Calculated properties

Q: What does r2SCAN+rVV10 give for Rb$_{2}$AgHCl$_{6}$ (P2$_{1}$/c)?
A: The energy above the hull (EAH) is 39 meV atom⁻¹, the cohesion energy is 2.77 eV per atom and the mass density is 3.12 g/cm3.